{"formula": "baddeleyite-type hafnium oxide", "case": "lanthanum–tungsten complex (LaHf–WHf), charge 0, spin 1/2, about C1 symmetry, nucleus: O with 1 W at 1.93 Å, 1 Hf at 2.09 Å and 1 La at 2.44 Å, 1.93 Å from the atom with the most spin", "xc": "HSE06", "¹⁷O A-tensor eigenvalue of smallest magnitude [MHz]": 8.57, "¹⁷O A-tensor eigenvalue of intermediate magnitude [MHz]": 10.6, "oxygen-17 hyperfine interaction tensor eigenvalue farthest from zero [MHz]": -18.3, "core-polarization contribution to the ¹⁷O isotropic hyperfine coupling constant [MHz]": 5.07}
{"formula": "bare β-Si3N4(0001)", "case": "reaction SiH3* → SiH2* + H* (further dissociation; following SiH3(NiPr2) → SiH3* + NiPr2*; the grafted Si is bonded to one N of the surface), cell area 1.50 nm²", "xc": "r²SCAN+rVV10", "equilibrium length of the product's newly created Si-N bond [Å]": 2.00}
{"formula": "Ir(111)/Ru(0001) (coherent interface, interfacial solute: Ag)", "case": "solute coverage 1 atom per 0.77 nm², 1:1 coincidence cell, 0° rotation, Ru strained 0.5% and 0.5%", "xc": "r²SCAN", "remark": "this method missed its lab check; an idealized interface, with no sites tried inside the Ru; the conductor would break within itself first", "Δ(2γ_int) per solute atom in the Rice-Wang model, solute on the Ir fracture surface (negative = embrittling) [eV]": -1.33, "segregation-induced change in ideal work of fracture per unit area, solute ending up on the Ir fracture surface [J m⁻²]": -0.28}
{"formula": "bare (111)-oriented platinum surface", "case": "ordered monolayer of the amine C18H39N (R-NH2 → RNH2*, R = octadecyl), molecules packed at 3.75 per nm², 1 to a cell", "xc": "rev-vdW-DF2", "remark": "this kind of calculation missed its lab check", "monolayer thickness (top atom of the uncoated surface to top atom of the molecules, excluding H) [Å]": 17.2}
{"formula": "low-cristobalite SiO2(101) carrying 4.9 single silanol (≡Si–OH) sites per nm²", "case": "etch step (*O)3Si(CH3) + Cl(g) → (*O)3Si(CH2•) + HCl(g) (Cl• taking H), cell area 1.63 nm²", "xc": "RPBE//r²SCAN+rVV10", "remark": "not checked against measurements; the product is barely a minimum; without the halogen atom's spin-orbit coupling", "E(adsorbed products) − E(separated reactants) [eV]": -0.07}
{"formula": "gas-phase reaction of Mo(CH2CHCHCH2)2 with H2O giving the oxidative-addition product MoH(CH2CHCHCH2)2(OH)", "xc": "transition-state theory with Eckart tunneling on PW6B95-D3(BJ)//ωB97X-D3(BJ)", "remark": "the same calculation in ωB97M-V missed its lab check on rates; needs a change of spin, so may be far slower; another path, which needs no crossing of spins, may set the rate; may be far slower at low pressure", "base-10 logarithm of the bimolecular rate constant in cm³ molecule⁻¹ s⁻¹ for the singlet path at 100 °C in the high-pressure limit": -22.5, "base-10 logarithm of the bimolecular rate constant in cm³ molecule⁻¹ s⁻¹ for the singlet path at 200 °C in the high-pressure limit": -20.9, "base-10 logarithm of the bimolecular rate constant in cm³ molecule⁻¹ s⁻¹ for the singlet path at 300 °C in the high-pressure limit": -19.8, "base-10 logarithm of the bimolecular rate constant in cm³ molecule⁻¹ s⁻¹ for the singlet path at 400 °C in the high-pressure limit": -18.9}
{"formula": "hexagonal 2H-MoSe2 (P63/mmc) with Se sites 2.08% occupied by Ge (6.7×10²⁰ dopants/cm³)", "case": "bulk layered host at its undoped r2SCAN+rVV10 lattice constants, regularly spaced neutral dopants, without spin-orbit effects", "xc": "r²SCAN on r²SCAN+rVV10 geometries", "remark": "not checked against measurements", "energy of the conduction-band valley at fractional position 0.25 along the K→H line relative to the conduction-band minimum, undoped host [eV]": 0.179, "change in the conduction valley energy at 0.25 of the K→H path relative to the band edge due to doping [eV]": -0.003, "undoped-host depth of the valence-band extremum at K below the valence-band edge [eV]": 0.322}
{"formula": "AlN glass", "case": "reaction Al-N + H2S → Al-SH + H-N of one molecule with one Al-N bond, one typical site: 1.97 Å bond, attacked Al with 4 N neighbors, leaving N with 4 Al neighbors, angles to the bond 89°, 107° and 112°", "xc": "PBE0-D3(BJ) on r²SCAN+rVV10 geometries", "remark": "the same calculation in r2SCAN+rVV10 missed its lab check on reaction energies; a learned potential made the glass; other bonds change too; the search is unsure in glasses with a metal; the molecule falls apart with no barrier", "ΔE_rxn (vs. free molecule + empty glass, negative = favourable) [eV]": 3.80}
{"formula": "corundum (alumina)", "case": "tellurium substitutional on oxygen (TeO), total magnetization (μB): 1 for q = +1, 0 for q = 0", "xc": "HSE06", "remark": "from an extrapolated curve; such barriers missed their lab check, and real ones can be far lower", "classical barrier to hole trapping by the defect in charge state 0, from configuration-coordinate curves [eV]": 1.51}
{"formula": "loss of one CH3CH(CH2)CH3 ligand from Al(CH3CH(CH2)CH3)2(Cp)* to give Al(CH3CH(CH2)CH3)(Cp)* and CH3CH(CH2)CH3* on the Al/Ru termination of RuAl(110)", "xc": "rev-vdW-DF2", "remark": "this method puts whole depositions too far uphill; an adsorbate's ring lies on the surface, and has nearly left its metal", "reaction energy with each species adsorbed separately [eV]": -0.18}
{"formula": "β-gallium oxide", "case": "indium–magnesium complex (InGa–MgGa), charge +1, spin 1, on the Ga site with 6 O at a mean 2.00 Å and the Ga site with 6 O at a mean 2.00 Å, about C1 symmetry, nucleus: Ga with 6 O at 1.93 to 2.10 Å, 4.93 Å from the atom with the most spin", "xc": "DD-PBE0 on HSE06 geometries", "remark": "the isotropic part lacks core polarization", "isotropic hyperfine parameter a(⁶⁹Ga) [MHz]": -20.0, "⁶⁹Ga anisotropic hyperfine parameter b (A∥ = a + 2b) [MHz]": 0.21}
{"formula": "GaSb(110) (clean surface)", "case": "etch step XeF2(g) → 2 F (each on 1 Ga) + Xe (near the surface, with no covalent bond to it) (XeF2 breaking its Xe-F bond), cell area 1.58 nm²", "xc": "r²SCAN+rVV10", "remark": "its k-points omit Γ, so the gap may be too wide", "HOMO level of the slab before the etch step (E_vac = 0) [eV]": -5.12, "pre-reaction lowest unoccupied energy level of the slab with respect to vacuum [eV]": -3.79}